| formula | symmetry | case | theory | remark | result |
|---|---|---|---|---|---|
| ordered Sn0.4Ge0.6S | Immm, No. 71 | - | PBEsol | - | atomic volume 20.9 A^3/atom |
| InTi2N MAX phase | - | - | PBEsol | - | density of states N(E) averaged over approximately EF ± 0.2 eV 0.564 states/eV per atom |
| Al3Ru2 | I4/mmm, No. 139 | - | r2SCAN-L | doubtful: the average over energy may be far from the value at the Fermi level itself, and can even change the other way | density of states N(E) averaged over approximately EF ± 0.2 eV 0.252 states/eV per atom |
| Pb4SSeTe2 | Imma, No. 74 | [010]–[001] shear strain: +3% | r2SCAN | - | theoretical minimum direct band gap 0.719 eV |